Relaxed structures from a DFT study of Co substituting for Ni at the coincidence interface of NiAl(110) with Ta-terminated WC-type TaN(0001)

They can include metastable forms and reference structures, such as a clean host or a free molecule. Learned potentials proposed many of the starting structures, and made any amorphous part.

A periodic cell (Al78CoN60Ni77Ta80, net moment 1.3 μB), relaxed in r2SCAN with the first 66 atoms held:
296
Lattice="-8.5906 8.0993 0 -5.7271 -12.149 0 -0.0582 0.4346 23.472" pbc="T T T"
Ni -6.718 -8.091 0.208
Ni -8.602 -3.862 0.227
Ni -9.191 -7.837 0.317
Ni -6.102 -4.305 0.259
Ni -3.56 -4.176 0.258
Ni -12.082 -3.805 0.308
Ni -11.728 -0.152 0.332
Ni -0.564 -0.095 0.284
Ni -8.913 0.208 0.302
Ni -9.167 4.173 0.252
Ni -5.968 4.305 0.345
Al -4.942 -9.923 0.364
Al -4.818 -6.424 0.356
Al -10.448 -5.653 0.384
Al -2.179 -2.166 0.442
Al -10.343 -2.115 0.378
Al -7.555 -1.764 0.414
Al -1.997 1.885 0.4
Al -10.459 2.085 0.374
Al -7.443 2.376 0.408
Al -7.668 6.096 0.378
Al -4.993 -2.033 0.492
Ni -3.462 -0.178 0.512
Ni -6.156 0.343 0.475
Al -4.598 2.141 0.517
Al -7.687 -6.005 0.758
N -4.347 -6.405 20.047
N -5.057 -9.253 20.054
N -7.192 -7.238 20.104
N -9.377 -5.212 20.108
N -6.496 -4.389 20.088
N -3.619 -3.574 20.053
N -11.529 -3.186 20.069
N -8.662 -2.391 20.101
N -5.774 -1.571 20.094
N -2.891 -0.736 20.09
N -10.801 -0.348 20.075
N -7.946 0.446 20.101
N -5.075 1.257 20.11
N -2.199 2.089 20.079
N -10.095 2.502 20.054
N -7.24 3.281 20.074
N -4.354 4.089 20.077
N -9.35 5.323 20.077
N -6.504 6.116 20.08
N -8.64 8.171 20.066
Ta -6.258 -10.439 21.516
Ta -8.389 -8.433 21.543
Ta -5.473 -7.631 21.539
Ta -10.57 -6.49 21.504
Ta -4.807 -4.744 21.475
Ta -12.706 -4.4 21.525
Ta -6.971 -2.798 21.55
Ta -4.045 -1.955 21.532
Ta -12.017 -1.556 21.528
Ta -1.183 -1.141 21.531
Ta -9.159 -0.771 21.541
Ta -11.3 1.288 21.519
Ta -8.502 2.066 21.524
Ta -5.632 2.887 21.543
Ta -10.563 4.123 21.522
Ta -7.689 4.861 21.549
Ta -7.681 -5.612 21.599
Ta -9.924 -3.611 21.555
Ta -6.274 0.002 21.598
Ta -3.388 0.92 21.597
Ni -3.379 -6.104 2.349
Ni -11.927 -1.972 2.341
Ni -6.302 -10.114 2.409
Al -4.817 -8.118 2.394
Ni -11.884 -5.942 2.378
Al -4.81 -4.054 2.414
Al -13.406 -3.992 2.358
Al -1.967 -4.042 2.374
Al -10.446 -3.925 2.403
Ni -8.964 -1.93 2.431
Al -1.956 -0.014 2.43
Al -10.433 0.052 2.373
Ni -9.016 2.121 2.378
Al -7.603 4.178 2.379
Ni -9.122 6.112 2.382
Al -7.702 -8.074 2.472
Ni -6.168 -6.075 2.539
Al -7.59 -3.971 2.473
Ni -3.461 -2.012 2.512
Ni -6.228 -1.938 2.542
Al -7.605 0.129 2.453
Al -4.809 0.065 2.52
Ni -3.341 2.046 2.527
Ni -6.152 2.14 2.496
Al -4.757 4.148 2.456
Ni -9.135 -5.993 2.581
Ni -11.937 -3.96 4.383
Ni -3.366 -3.973 4.425
Al -13.372 -1.968 4.392
Al -10.484 -1.964 4.414
Al -1.92 -1.979 4.449
Ni -11.907 0.043 4.384
Ni -0.49 0.038 4.417
Al -10.497 2.087 4.396
Ni -9.064 4.119 4.377
Al -7.629 6.138 4.406
Al -7.647 -10.075 4.484
Ni -9.102 -8.032 4.518
Ni -6.222 -8.043 4.455
Al -10.539 -6.002 4.523
Al -7.653 -6.023 4.525
Al -4.75 -6.034 4.465
Ni -9.065 -3.999 4.484
Ni -6.218 -4.024 4.494
Al -7.645 -1.969 4.525
Al -4.818 -1.967 4.539
Ni -3.367 0.037 4.513
Ni -9.052 0.068 4.46
Ni -6.228 0.078 4.543
Al -7.64 2.102 4.476
Al -4.78 2.083 4.536
Ni -6.197 4.101 4.455
Ni -6.191 -10.04 6.436
Al -4.746 -8.032 6.425
Ni -3.334 -5.98 6.439
Al -13.372 -3.988 6.408
Ni -11.928 -1.979 6.419
Al -10.507 0.057 6.437
Al -10.49 4.117 6.423
Al -7.618 4.091 6.449
Ni -9.038 6.125 6.449
Al -7.636 -8.027 6.506
Ni -11.965 -6.008 6.514
Ni -6.198 -6.022 6.518
Al -10.521 -4.01 6.481
Al -7.657 -3.995 6.547
Al -4.809 -3.972 6.468
Ni -9.101 -1.984 6.508
Ni -3.333 -1.964 6.499
Al -7.669 0.05 6.546
Al -1.905 0.066 6.458
Ni -9.091 2.087 6.473
Ni -3.334 2.094 6.521
Ni -9.094 -6.028 6.578
Ni -6.243 -1.953 6.58
Al -4.778 0.059 6.562
Ni -6.216 2.056 6.568
Al -4.797 4.098 6.553
Ni -12.032 -4.045 8.447
Ni -3.392 -3.942 8.385
Al -13.357 -1.957 8.441
Ni -11.913 0.031 8.431
Ni -0.478 0.096 8.407
Ni -9.025 4.069 8.396
Al -7.588 -9.999 8.515
Ni -6.124 -7.979 8.466
Al -4.743 -5.966 8.498
Al -10.543 -2.041 8.513
Al -1.844 -1.934 8.483
Ni -9.176 0.011 8.533
Ni -3.238 0.09 8.532
Al -10.555 2.063 8.477
Al -7.66 6.066 8.546
Ni -9.021 -8.02 8.563
Al -10.571 -6.088 8.578
Al -7.616 -5.96 8.578
Ni -9.14 -4.027 8.569
Ni -6.172 -3.929 8.576
Al -7.7 -1.977 8.591
Al -4.738 -1.894 8.56
Ni -6.237 0.054 8.614
Al -7.704 2.007 8.553
Al -4.716 2.061 8.584
Ni -6.255 3.998 8.602
Al -10.529 4.123 10.195
Al -13.577 -4.055 10.444
Ni -6.111 -9.798 10.473
Al -4.591 -7.969 10.459
Al -7.44 -7.783 10.546
Al -10.769 -4.233 10.512
Ni -12.007 -2.231 10.469
Al -1.835 0.246 10.541
Ni -5.99 -5.831 10.592
Ni -3.475 -5.781 10.627
Al -7.677 -4.025 10.576
Al -4.734 -3.626 10.568
Ni -6.376 -1.774 10.646
Al -10.597 -0.139 10.552
Al -4.641 -0.084 10.576
Al -7.83 0.201 10.59
Ni -6.025 1.88 10.616
Al -7.705 3.707 10.594
Al -4.704 4.09 10.568
Ni -9.156 -5.976 10.69
Ni -9.169 -2.12 10.668
Ni -2.916 -1.851 10.7
Ni -3.172 2.229 10.659
Ni -8.991 5.859 10.697
Co -6.403 5.88 10.738
Ni -9.603 2.028 10.754
Ta -6.285 -10.526 12.828
Ta -11.99 -1.505 12.834
Ta -10.553 4.107 12.826
Ta -8.498 -8.455 12.911
Ta -5.629 -7.643 12.889
Ta -10.555 -6.401 12.89
Ta -7.681 -5.667 12.885
Ta -4.849 -4.871 12.923
Ta -12.635 -4.38 12.895
Ta -9.773 -3.561 12.895
Ta -6.979 -2.777 12.904
Ta -4.19 -1.991 12.869
Ta -1.246 -1.186 12.882
Ta -9.116 -0.718 12.908
Ta -6.277 0.067 12.898
Ta -3.427 0.856 12.889
Ta -11.255 1.281 12.876
Ta -8.333 2.09 12.889
Ta -5.577 2.923 12.898
Ta -7.674 4.977 12.946
N -5.078 -9.271 14.322
N -9.345 -5.203 14.35
N -3.652 -3.592 14.318
N -11.482 -3.162 14.335
N -2.935 -0.768 14.329
N -10.79 -0.34 14.344
N -2.222 2.069 14.334
N -10.057 2.481 14.32
N -9.362 5.331 14.341
N -8.64 8.15 14.331
N -7.238 -7.247 14.363
N -4.355 -6.44 14.351
N -6.505 -4.412 14.353
N -8.639 -2.357 14.361
N -5.799 -1.566 14.357
N -7.916 0.466 14.371
N -5.071 1.278 14.35
N -7.21 3.317 14.38
N -4.365 4.124 14.373
N -6.481 6.148 14.367
Ta -6.262 -10.476 15.749
Ta -10.557 4.108 15.741
Ta -8.414 -8.452 15.778
Ta -5.549 -7.647 15.763
Ta -10.553 -6.413 15.783
Ta -7.695 -5.613 15.78
Ta -4.83 -4.806 15.768
Ta -12.7 -4.386 15.765
Ta -9.836 -3.58 15.773
Ta -6.977 -2.779 15.782
Ta -4.116 -1.97 15.762
Ta -11.987 -1.56 15.751
Ta -1.254 -1.155 15.761
Ta -9.122 -0.747 15.78
Ta -6.26 0.059 15.783
Ta -3.4 0.863 15.771
Ta -11.271 1.273 15.759
Ta -8.407 2.089 15.775
Ta -5.546 2.896 15.784
Ta -7.693 4.925 15.786
N -5.067 -9.259 17.198
N -7.217 -7.232 17.221
N -4.352 -6.426 17.201
N -9.358 -5.207 17.224
N -6.505 -4.401 17.22
N -3.632 -3.583 17.199
N -11.508 -3.179 17.208
N -8.646 -2.373 17.224
N -5.782 -1.563 17.222
N -2.92 -0.75 17.212
N -10.795 -0.348 17.207
N -7.929 0.46 17.224
N -5.066 1.268 17.227
N -2.205 2.078 17.212
N -10.08 2.491 17.2
N -7.215 3.294 17.224
N -4.353 4.101 17.224
N -9.367 5.324 17.206
N -6.498 6.136 17.217
N -8.646 8.16 17.201
Ta -6.259 -10.466 18.642
Ta -5.545 -7.631 18.648
Ta -4.829 -4.796 18.637
Ta -12.704 -4.398 18.648
Ta -11.989 -1.56 18.644
Ta -11.273 1.277 18.641
Ta -10.555 4.115 18.637
Ta -8.408 -8.448 18.663
Ta -10.557 -6.427 18.659
Ta -7.693 -5.614 18.682
Ta -9.842 -3.591 18.665
Ta -6.981 -2.778 18.669
Ta -4.109 -1.958 18.656
Ta -1.246 -1.15 18.652
Ta -9.127 -0.758 18.664
Ta -6.26 0.052 18.679
Ta -3.396 0.868 18.672
Ta -8.413 2.077 18.656
Ta -5.548 2.881 18.669
Ta -7.695 4.916 18.658

A periodic cell (Al78CoN60Ni77Ta80, net moment 1.4 μB), relaxed in r2SCAN with the first 66 atoms held:
296
Lattice="-8.5906 8.0993 0 -5.7271 -12.149 0 -0.0582 0.4346 23.472" pbc="T T T"
Ni -6.718 -8.091 0.208
Ni -8.602 -3.862 0.227
Ni -9.191 -7.837 0.317
Ni -6.102 -4.305 0.259
Ni -3.56 -4.176 0.258
Ni -12.082 -3.805 0.308
Ni -11.728 -0.152 0.332
Ni -0.564 -0.095 0.284
Ni -8.913 0.208 0.302
Ni -9.167 4.173 0.252
Ni -5.968 4.305 0.345
Al -4.942 -9.923 0.364
Al -4.818 -6.424 0.356
Al -10.448 -5.653 0.384
Al -2.179 -2.166 0.442
Al -10.343 -2.115 0.378
Al -7.555 -1.764 0.414
Al -1.997 1.885 0.4
Al -10.459 2.085 0.374
Al -7.443 2.376 0.408
Al -7.668 6.096 0.378
Al -4.993 -2.033 0.492
Ni -3.462 -0.178 0.512
Ni -6.156 0.343 0.475
Al -4.598 2.141 0.517
Al -7.687 -6.005 0.758
N -4.347 -6.405 20.047
N -5.057 -9.253 20.054
N -7.192 -7.238 20.104
N -9.377 -5.212 20.108
N -6.496 -4.389 20.088
N -3.619 -3.574 20.053
N -11.529 -3.186 20.069
N -8.662 -2.391 20.101
N -5.774 -1.571 20.094
N -2.891 -0.736 20.09
N -10.801 -0.348 20.075
N -7.946 0.446 20.101
N -5.075 1.257 20.11
N -2.199 2.089 20.079
N -10.095 2.502 20.054
N -7.24 3.281 20.074
N -4.354 4.089 20.077
N -9.35 5.323 20.077
N -6.504 6.116 20.08
N -8.64 8.171 20.066
Ta -6.258 -10.439 21.516
Ta -8.389 -8.433 21.543
Ta -5.473 -7.631 21.539
Ta -10.57 -6.49 21.504
Ta -4.807 -4.744 21.475
Ta -12.706 -4.4 21.525
Ta -6.971 -2.798 21.55
Ta -4.045 -1.955 21.532
Ta -12.017 -1.556 21.528
Ta -1.183 -1.141 21.531
Ta -9.159 -0.771 21.541
Ta -11.3 1.288 21.519
Ta -8.502 2.066 21.524
Ta -5.632 2.887 21.543
Ta -10.563 4.123 21.522
Ta -7.689 4.861 21.549
Ta -7.681 -5.612 21.599
Ta -9.924 -3.611 21.555
Ta -6.274 0.002 21.598
Ta -3.388 0.92 21.597
Ni -3.382 -6.1 2.349
Ni -11.931 -1.97 2.34
Ni -6.306 -10.109 2.409
Al -4.821 -8.114 2.394
Ni -11.888 -5.937 2.377
Al -13.411 -3.988 2.357
Al -4.812 -4.048 2.413
Al -1.971 -4.038 2.375
Al -10.449 -3.921 2.401
Ni -8.967 -1.924 2.43
Al -1.959 -0.008 2.43
Al -10.437 0.058 2.373
Ni -9.02 2.126 2.378
Al -7.606 4.181 2.379
Ni -9.125 6.115 2.381
Al -7.703 -8.068 2.474
Ni -6.17 -6.069 2.539
Al -7.59 -3.964 2.469
Ni -3.463 -2.007 2.513
Ni -6.229 -1.928 2.543
Al -7.607 0.135 2.453
Al -4.809 0.073 2.521
Ni -6.154 2.147 2.494
Ni -3.341 2.054 2.528
Al -4.759 4.154 2.457
Ni -9.136 -5.987 2.58
Al -4.789 -10.056 4.392
Ni -3.372 -3.96 4.428
Ni -11.945 -3.949 4.38
Al -10.49 -1.952 4.409
Al -1.924 -1.968 4.449
Ni -0.495 0.049 4.417
Ni -11.915 0.052 4.384
Al -10.504 2.098 4.399
Ni -9.07 4.129 4.377
Al -7.634 6.148 4.405
Al -7.65 -10.062 4.489
Ni -9.103 -8.019 4.522
Ni -6.227 -8.029 4.457
Al -10.543 -5.991 4.52
Al -7.656 -6.01 4.524
Al -4.754 -6.022 4.465
Ni -9.067 -3.986 4.476
Ni -6.221 -4.013 4.491
Al -7.649 -1.956 4.524
Al -4.821 -1.954 4.541
Ni -9.059 0.08 4.459
Ni -6.23 0.085 4.547
Ni -3.369 0.05 4.515
Al -7.643 2.113 4.474
Al -4.783 2.095 4.535
Ni -6.201 4.11 4.455
Ni -6.193 -10.014 6.444
Al -4.752 -8.009 6.427
Ni -3.348 -5.954 6.447
Al -13.378 -3.968 6.409
Ni -11.936 -1.956 6.413
Al -10.517 0.081 6.437
Al -10.495 4.136 6.425
Al -7.624 4.11 6.449
Ni -9.048 6.147 6.446
Al -7.642 -8.007 6.514
Ni -11.971 -5.988 6.511
Ni -6.203 -6 6.518
Al -10.53 -3.99 6.467
Al -7.666 -3.973 6.541
Al -4.818 -3.949 6.47
Ni -9.114 -1.962 6.501
Ni -3.335 -1.942 6.502
Al -7.677 0.071 6.545
Al -1.908 0.089 6.461
Ni -9.097 2.108 6.471
Ni -3.341 2.117 6.527
Ni -9.098 -6.008 6.573
Ni -6.25 -1.934 6.586
Al -4.781 0.079 6.564
Ni -6.221 2.069 6.56
Al -4.805 4.117 6.555
Ni -12.023 -4.019 8.44
Ni -3.399 -3.916 8.383
Al -13.353 -1.933 8.446
Ni -11.924 0.069 8.432
Ni -0.48 0.124 8.411
Ni -9.03 4.095 8.4
Al -7.591 -9.972 8.524
Ni -6.12 -7.954 8.471
Al -4.766 -5.925 8.519
Ni -9.17 -4.003 8.546
Al -10.554 -2.009 8.503
Al -1.849 -1.907 8.486
Ni -9.189 0.041 8.534
Ni -3.242 0.119 8.536
Al -7.71 2.032 8.55
Al -10.564 2.093 8.476
Al -7.67 6.098 8.534
Ni -9.039 -8 8.578
Al -10.575 -6.071 8.569
Al -7.621 -5.937 8.575
Ni -6.192 -3.884 8.568
Al -7.719 -1.943 8.583
Al -4.742 -1.867 8.561
Ni -6.245 0.078 8.615
Al -4.728 2.088 8.586
Ni -6.268 4.027 8.603
Al -10.542 4.151 10.197
Al -13.576 -4.029 10.442
Ni -6.092 -9.784 10.482
Al -4.603 -7.926 10.463
Al -7.426 -7.792 10.545
Al -10.759 -4.255 10.518
Ni -11.984 -2.23 10.472
Al -1.837 0.273 10.545
Ni -3.49 -5.751 10.635
Co -6.088 -5.733 10.644
Al -7.742 -3.97 10.55
Al -4.75 -3.6 10.57
Ni -6.393 -1.748 10.641
Al -10.609 -0.113 10.551
Al -4.649 -0.063 10.577
Al -7.84 0.228 10.589
Ni -6.034 1.902 10.616
Al -7.712 3.724 10.596
Al -4.749 4.131 10.58
Ni -9.077 -5.987 10.676
Ni -9.196 -2.09 10.662
Ni -2.919 -1.823 10.707
Ni -3.196 2.248 10.655
Ni -8.997 5.875 10.697
Ni -6.475 5.947 10.702
Ni -9.614 2.053 10.754
Ta -6.281 -10.526 12.835
Ta -11.991 -1.505 12.832
Ta -10.547 4.107 12.827
Ta -8.498 -8.458 12.908
Ta -5.622 -7.659 12.902
Ta -10.55 -6.401 12.895
Ta -7.672 -5.671 12.874
Ta -4.827 -4.879 12.921
Ta -12.633 -4.39 12.887
Ta -9.774 -3.559 12.893
Ta -6.966 -2.785 12.893
Ta -4.182 -1.988 12.873
Ta -1.243 -1.182 12.881
Ta -9.114 -0.72 12.906
Ta -6.278 0.063 12.898
Ta -3.425 0.853 12.89
Ta -11.249 1.282 12.879
Ta -8.329 2.088 12.886
Ta -5.566 2.912 12.907
Ta -7.665 4.973 12.949
N -5.075 -9.276 14.329
N -9.344 -5.203 14.347
N -6.497 -4.417 14.348
N -3.645 -3.593 14.321
N -11.48 -3.163 14.331
N -2.932 -0.769 14.331
N -10.786 -0.343 14.344
N -2.22 2.068 14.336
N -10.052 2.48 14.32
N -9.355 5.329 14.339
N -8.637 8.148 14.332
N -7.238 -7.247 14.362
N -4.351 -6.443 14.354
N -8.633 -2.36 14.355
N -5.798 -1.569 14.354
N -7.913 0.464 14.37
N -5.068 1.273 14.354
N -7.205 3.314 14.379
N -4.363 4.123 14.373
N -6.476 6.145 14.366
Ta -10.554 4.106 15.742
Ta -6.26 -10.478 15.752
Ta -8.411 -8.453 15.778
Ta -5.547 -7.649 15.766
Ta -10.55 -6.414 15.782
Ta -7.693 -5.615 15.778
Ta -4.827 -4.808 15.768
Ta -12.697 -4.388 15.763
Ta -9.833 -3.581 15.771
Ta -6.974 -2.782 15.778
Ta -4.113 -1.972 15.763
Ta -11.984 -1.562 15.751
Ta -1.251 -1.157 15.761
Ta -9.119 -0.749 15.778
Ta -6.258 0.057 15.783
Ta -3.398 0.861 15.773
Ta -11.267 1.271 15.76
Ta -8.404 2.087 15.775
Ta -5.544 2.894 15.786
Ta -7.69 4.923 15.786
N -5.065 -9.261 17.2
N -7.216 -7.233 17.22
N -4.351 -6.428 17.202
N -9.356 -5.207 17.223
N -6.504 -4.402 17.218
N -3.63 -3.585 17.199
N -11.506 -3.181 17.207
N -8.644 -2.374 17.222
N -5.781 -1.565 17.221
N -2.918 -0.752 17.213
N -10.792 -0.35 17.207
N -7.927 0.458 17.224
N -5.065 1.266 17.228
N -2.203 2.077 17.213
N -10.078 2.49 17.2
N -7.214 3.293 17.224
N -4.352 4.101 17.224
N -9.365 5.323 17.206
N -6.496 6.135 17.217
N -8.643 8.158 17.201
Ta -6.259 -10.467 18.643
Ta -5.544 -7.631 18.648
Ta -4.829 -4.797 18.637
Ta -12.703 -4.398 18.648
Ta -11.988 -1.561 18.645
Ta -11.272 1.276 18.641
Ta -10.554 4.115 18.637
Ta -8.407 -8.448 18.663
Ta -10.556 -6.428 18.659
Ta -7.692 -5.614 18.681
Ta -9.841 -3.592 18.664
Ta -6.98 -2.779 18.668
Ta -4.108 -1.959 18.656
Ta -1.245 -1.151 18.652
Ta -9.126 -0.759 18.663
Ta -6.259 0.051 18.679
Ta -3.395 0.868 18.673
Ta -8.412 2.076 18.656
Ta -5.547 2.88 18.669
Ta -7.694 4.916 18.658

A periodic cell (Al78CoN60Ni77Ta80, net moment 1.1 μB), relaxed in r2SCAN with the first 66 atoms held:
296
Lattice="-8.5906 8.0993 0 -5.7271 -12.149 0 -0.0582 0.4346 23.472" pbc="T T T"
Ni -6.718 -8.091 0.208
Ni -8.602 -3.862 0.227
Ni -9.191 -7.837 0.317
Ni -6.102 -4.305 0.259
Ni -3.56 -4.176 0.258
Ni -12.082 -3.805 0.308
Ni -11.728 -0.152 0.332
Ni -0.564 -0.095 0.284
Ni -8.913 0.208 0.302
Ni -9.167 4.173 0.252
Ni -5.968 4.305 0.345
Al -4.942 -9.923 0.364
Al -4.818 -6.424 0.356
Al -10.448 -5.653 0.384
Al -2.179 -2.166 0.442
Al -10.343 -2.115 0.378
Al -7.555 -1.764 0.414
Al -1.997 1.885 0.4
Al -10.459 2.085 0.374
Al -7.443 2.376 0.408
Al -7.668 6.096 0.378
Al -4.993 -2.033 0.492
Ni -3.462 -0.178 0.512
Ni -6.156 0.343 0.475
Al -4.598 2.141 0.517
Al -7.687 -6.005 0.758
N -4.347 -6.405 20.047
N -5.057 -9.253 20.054
N -7.192 -7.238 20.104
N -9.377 -5.212 20.108
N -6.496 -4.389 20.088
N -3.619 -3.574 20.053
N -11.529 -3.186 20.069
N -8.662 -2.391 20.101
N -5.774 -1.571 20.094
N -2.891 -0.736 20.09
N -10.801 -0.348 20.075
N -7.946 0.446 20.101
N -5.075 1.257 20.11
N -2.199 2.089 20.079
N -10.095 2.502 20.054
N -7.24 3.281 20.074
N -4.354 4.089 20.077
N -9.35 5.323 20.077
N -6.504 6.116 20.08
N -8.64 8.171 20.066
Ta -6.258 -10.439 21.516
Ta -8.389 -8.433 21.543
Ta -5.473 -7.631 21.539
Ta -10.57 -6.49 21.504
Ta -4.807 -4.744 21.475
Ta -12.706 -4.4 21.525
Ta -6.971 -2.798 21.55
Ta -4.045 -1.955 21.532
Ta -12.017 -1.556 21.528
Ta -1.183 -1.141 21.531
Ta -9.159 -0.771 21.541
Ta -11.3 1.288 21.519
Ta -8.502 2.066 21.524
Ta -5.632 2.887 21.543
Ta -10.563 4.123 21.522
Ta -7.689 4.861 21.549
Ta -7.681 -5.612 21.599
Ta -9.924 -3.611 21.555
Ta -6.274 0.002 21.598
Ta -3.388 0.92 21.597
Ni -3.38 -6.099 2.349
Ni -11.927 -1.972 2.341
Ni -6.302 -10.11 2.41
Al -4.815 -8.115 2.397
Ni -11.882 -5.938 2.377
Al -13.406 -3.989 2.357
Al -4.811 -4.05 2.413
Al -1.967 -4.039 2.373
Al -10.443 -3.921 2.402
Ni -8.964 -1.924 2.431
Al -1.957 -0.009 2.429
Al -10.435 0.057 2.375
Ni -9.017 2.125 2.377
Al -7.603 4.181 2.379
Ni -9.122 6.115 2.38
Al -7.699 -8.07 2.474
Ni -6.167 -6.071 2.54
Al -7.586 -3.965 2.473
Ni -3.461 -2.009 2.511
Ni -6.227 -1.928 2.542
Al -7.605 0.134 2.452
Al -4.806 0.072 2.521
Ni -6.15 2.145 2.494
Ni -3.338 2.051 2.529
Al -4.754 4.153 2.456
Ni -9.131 -5.988 2.582
Ni -11.936 -3.952 4.38
Ni -3.367 -3.963 4.419
Al -13.372 -1.957 4.393
Al -10.484 -1.954 4.414
Al -1.919 -1.969 4.444
Ni -0.489 0.048 4.415
Ni -11.907 0.055 4.395
Al -10.496 2.096 4.396
Ni -9.067 4.129 4.377
Al -7.627 6.147 4.401
Al -7.647 -10.064 4.487
Ni -9.098 -8.02 4.523
Ni -6.222 -8.033 4.459
Al -10.535 -5.992 4.521
Al -7.649 -6.012 4.526
Al -4.749 -6.024 4.467
Ni -9.061 -3.988 4.482
Ni -6.211 -4.014 4.501
Al -7.644 -1.959 4.524
Al -4.818 -1.958 4.537
Ni -3.366 0.04 4.52
Ni -9.05 0.078 4.46
Ni -6.227 0.087 4.543
Al -7.637 2.113 4.471
Al -4.777 2.094 4.536
Ni -6.193 4.11 4.452
Ni -6.192 -10.018 6.44
Al -4.745 -8.013 6.432
Ni -3.331 -5.955 6.444
Al -13.373 -3.967 6.404
Ni -11.929 -1.959 6.42
Al -10.505 0.075 6.44
Al -10.492 4.136 6.423
Al -7.614 4.11 6.442
Ni -9.036 6.149 6.437
Al -7.636 -8.009 6.516
Ni -11.964 -5.983 6.509
Ni -6.197 -6.006 6.522
Al -10.516 -3.991 6.477
Al -7.652 -3.978 6.547
Al -4.797 -3.953 6.482
Ni -9.098 -1.966 6.507
Ni -3.33 -1.94 6.494
Al -7.667 0.066 6.547
Al -1.903 0.088 6.458
Ni -9.084 2.101 6.466
Ni -3.334 2.117 6.527
Ni -9.089 -6.01 6.577
Ni -6.242 -1.935 6.577
Al -4.777 0.078 6.563
Ni -6.216 2.067 6.559
Al -4.799 4.117 6.556
Ni -12.03 -4.01 8.43
Co -3.36 -3.909 8.403
Al -13.361 -1.932 8.444
Ni -11.908 0.05 8.439
Ni -0.482 0.114 8.406
Ni -9.022 4.093 8.383
Al -7.587 -9.974 8.525
Ni -6.117 -7.95 8.475
Al -4.73 -5.933 8.502
Al -10.535 -2.022 8.508
Al -1.84 -1.917 8.475
Ni -9.174 0.033 8.533
Ni -3.239 0.118 8.532
Al -10.55 2.091 8.473
Al -7.661 6.099 8.532
Ni -9.031 -7.997 8.581
Al -10.571 -6.065 8.569
Al -7.614 -5.943 8.582
Ni -9.129 -4.011 8.566
Ni -6.167 -3.911 8.581
Al -7.696 -1.96 8.592
Al -4.73 -1.885 8.557
Ni -6.227 0.064 8.615
Al -7.7 2.022 8.556
Al -4.723 2.086 8.586
Ni -6.271 4.024 8.596
Al -10.486 4.136 10.199
Al -13.576 -4.015 10.438
Ni -6.108 -9.764 10.489
Al -4.578 -7.943 10.469
Al -10.767 -4.212 10.501
Ni -11.998 -2.207 10.455
Al -1.837 0.26 10.542
Al -7.444 -7.757 10.55
Ni -5.971 -5.819 10.601
Ni -3.446 -5.763 10.605
Al -7.675 -4.025 10.578
Al -4.702 -3.625 10.558
Ni -6.373 -1.778 10.649
Al -10.589 -0.13 10.555
Al -4.641 -0.08 10.578
Al -7.821 0.202 10.589
Ni -6.023 1.887 10.621
Al -7.688 3.722 10.596
Al -4.748 4.114 10.579
Ni -9.173 -5.966 10.7
Ni -9.163 -2.114 10.668
Ni -2.907 -1.858 10.677
Ni -9.583 2.026 10.749
Ni -3.183 2.246 10.66
Ni -8.964 5.885 10.705
Ni -6.437 5.954 10.698
Ta -6.29 -10.526 12.831
Ta -11.992 -1.507 12.831
Ta -10.559 4.107 12.826
Ta -8.5 -8.457 12.908
Ta -5.636 -7.646 12.891
Ta -10.558 -6.406 12.899
Ta -7.684 -5.668 12.883
Ta -4.849 -4.871 12.918
Ta -12.638 -4.393 12.885
Ta -9.776 -3.564 12.892
Ta -6.979 -2.778 12.905
Ta -4.19 -1.995 12.868
Ta -1.251 -1.184 12.881
Ta -9.117 -0.72 12.909
Ta -6.277 0.063 12.899
Ta -3.427 0.856 12.89
Ta -11.258 1.281 12.874
Ta -8.331 2.088 12.884
Ta -5.57 2.911 12.91
Ta -7.671 4.971 12.95
N -5.08 -9.272 14.321
N -4.357 -6.44 14.349
N -9.348 -5.206 14.35
N -3.653 -3.593 14.319
N -11.485 -3.165 14.331
N -2.936 -0.77 14.329
N -10.791 -0.343 14.341
N -2.224 2.068 14.336
N -10.058 2.48 14.318
N -9.361 5.328 14.339
N -8.642 8.148 14.329
N -7.241 -7.248 14.363
N -6.507 -4.413 14.353
N -8.64 -2.36 14.359
N -5.799 -1.568 14.358
N -7.916 0.464 14.37
N -5.071 1.273 14.356
N -7.209 3.314 14.381
N -4.367 4.121 14.375
N -6.482 6.144 14.368
Ta -6.262 -10.477 15.75
Ta -11.988 -1.562 15.749
Ta -10.557 4.106 15.741
Ta -8.414 -8.454 15.779
Ta -5.55 -7.648 15.763
Ta -10.554 -6.415 15.785
Ta -7.696 -5.614 15.78
Ta -4.831 -4.808 15.767
Ta -12.701 -4.388 15.762
Ta -9.837 -3.581 15.772
Ta -6.978 -2.781 15.782
Ta -4.116 -1.972 15.763
Ta -1.254 -1.157 15.76
Ta -9.123 -0.749 15.779
Ta -6.261 0.057 15.784
Ta -3.401 0.861 15.773
Ta -11.272 1.272 15.757
Ta -8.408 2.087 15.774
Ta -5.547 2.894 15.787
Ta -7.694 4.923 15.787
N -5.068 -9.26 17.198
N -7.218 -7.233 17.221
N -4.353 -6.427 17.2
N -9.359 -5.207 17.224
N -6.506 -4.402 17.22
N -3.632 -3.585 17.198
N -11.509 -3.18 17.207
N -8.647 -2.374 17.224
N -5.783 -1.565 17.222
N -2.92 -0.752 17.212
N -10.796 -0.349 17.206
N -7.93 0.459 17.224
N -5.066 1.266 17.229
N -2.205 2.077 17.212
N -10.081 2.49 17.198
N -7.216 3.293 17.224
N -4.354 4.1 17.225
N -9.367 5.323 17.206
N -6.499 6.135 17.218
N -8.646 8.158 17.2
Ta -6.26 -10.467 18.642
Ta -5.545 -7.631 18.648
Ta -4.83 -4.797 18.637
Ta -12.704 -4.398 18.648
Ta -11.989 -1.561 18.644
Ta -11.274 1.276 18.64
Ta -10.555 4.115 18.637
Ta -8.408 -8.448 18.663
Ta -10.557 -6.428 18.659
Ta -7.693 -5.614 18.682
Ta -9.843 -3.591 18.665
Ta -6.981 -2.778 18.669
Ta -4.11 -1.959 18.656
Ta -1.247 -1.15 18.652
Ta -9.127 -0.758 18.663
Ta -6.261 0.051 18.679
Ta -3.396 0.868 18.673
Ta -8.414 2.076 18.656
Ta -5.548 2.88 18.67
Ta -7.695 4.916 18.659
